## BrInTe (space group P21/c, No. 14), 300 K
r2SCAN+rVV10 results
κph: 0.71 W/(m·K)
isotopically pure lattice thermal conductivity: 0.71 W/(m·K)
lattice thermal conductivity of a polycrystal with 100 nm grains: 0.58 W/(m·K)
lattice thermal diffusivity αL: 0.61 mm²/s
ρc_v: 1.16 MJ/(m³ K)
anharmonic phonon linewidth as a percentage of phonon frequency (weighted by heat capacity): 2.8

## Al3Pd5 (space group Pbam, No. 55)
r2SCAN results
plasma energy ħω_p: 3.8 eV
Fermi-surface rms of the electron group velocity: 0.48 ×10⁶ m/s
N_↑(EF) + N_↓(EF): 0.35 per eV per atom
EPC constant λ: 0.27
electron-phonon coupling parameter for transport: 0.29
phonon energy ħω where cumulative λtr(ω) reaches λtr/2: 14 meV

## brucite magnesium dihydroxide
HSE06 results
high-frequency dielectric constant: 2.47
index of refraction (n): 1.57
double refraction: 0.008
below-bandgap Fresnel reflectance: 0.049
electronic dipole polarizability: 3.08 Å³ per formula unit
measured: electronic permittivity = 2.5 (brucite, single crystal, along c, square of measured refractive index), refractive index = 1.57 (brucite, at 589 nm, single listed value), size of the birefringence = 0.02 (brucite, single crystal, at 589 nm)

## Ni2O6Sr3 (space group R-3c, No. 167), 300 K
r2SCAN+U results
lattice contribution to the thermal conductivity along a within one grain of size 100 nm: 3.1 W/(m·K)
lattice thermal conductivity κL of an individual 100 nm crystallite along the b axis: 3.1 W/(m·K)
c-axis κph within one 100 nm crystallite: 4.0 W/(m·K)

## AsO6SbZn (space group P-31c, No. 163)
r2SCAN results
Froehlich coupling parameter of the electron polaron: 1.43
polaron binding energy E_pol (electron): 89 meV
electron polaron effective mass: 0.35 mₑ
dimensionless Fröhlich hole–phonon coupling constant: 6.35
⟨ħω_LO⟩: 61 meV

## AlNOSr (space group Pca21, No. 29), 300 K
r2SCAN results
median MFP of heat-carrying phonons: 9.5 nm
median phonon group velocity (heat-carrying modes): 2.9 km/s
median lifetime of heat-carrying phonons: 3.9 ps

## Mn2HfTe4 (space group C2/m), at 300 K
r2SCAN+rVV10 results
lattice thermal conductivity along the a axis: 1.3 W/(m·K)
lattice thermal conductivity along the b axis: 2.1 W/(m·K)
lattice thermal conductivity along the c axis: 1.1 W/(m·K)

## Hf2Ni2AlSb (space group I-42d), holes
HSE06+SOC results
Seebeck coefficient at 600 K and a carrier concentration of 1e+18 cm⁻³: 333 uV/K
Seebeck coefficient at 600 K and a carrier concentration of 1e+19 cm⁻³: 521 uV/K
Seebeck coefficient at 600 K and a carrier concentration of 1e+20 cm⁻³: 332 uV/K
Seebeck coefficient at 600 K and a carrier concentration of 1e+21 cm⁻³: 152 uV/K

## BaMnSn2F8 (space group P-1)
r2SCAN+U+rVV10 results
remark: has imaginary modes
lowest phonon frequency ω_min (imaginary shown as negative): -39 cm⁻¹
ω_max: 448 cm⁻¹
highest longitudinal-optic mode frequency at the Brillouin zone centre: 447 cm⁻¹

## GeSe5Sn4 (space group I4, No. 79)
r2SCAN+SOC results
remark: The undoped crystal's own electrons and holes change the coefficient by 10 μV/K or more up to 10¹⁹ per cm³ at 600 K and up to 10²⁰ at 900 K, and the second set's often at heavier doping and lower temperature too. Those values hang on the gap, and on giving electrons and holes the same relaxation time. r2SCAN usually makes a gap too narrow. HSE06 gives these bands a gap of 0.34 eV
relaxation-time-normalized electrical conductivity of the undoped crystal at 300 K: 0.029 ×10¹⁸ per Ω m s
relaxation-time-normalized electrical conductivity of the undoped crystal at 600 K: 1.0 ×10¹⁸ per Ω m s
relaxation-time-normalized electrical conductivity of the undoped crystal at 900 K: 4.3 ×10¹⁸ per Ω m s

## Ba2CaB6O12 (space group R-3), holes
r2SCAN+SOC results
(PF/τ)_max (300 K): 16 ×10¹⁰ W/(m K² s)
(PF/τ)_max (600 K): 18 ×10¹⁰ W/(m K² s)
(PF/τ)_max (900 K): 17 ×10¹⁰ W/(m K² s)

## Tl2SnAs2S6 (space group P-3)
r2SCAN+SOC results
remark: The undoped crystal's own electrons and holes change the coefficient by 10 μV/K or more up to 10¹⁸ per cm³ at 900 K, and the second set's often at heavier doping and lower temperature too. Those values hang on the gap, and on giving electrons and holes the same relaxation time. r2SCAN usually makes a gap too narrow. HSE06 gives these bands a gap of 1.64 eV
intrinsic S at 900 K: -355 uV/K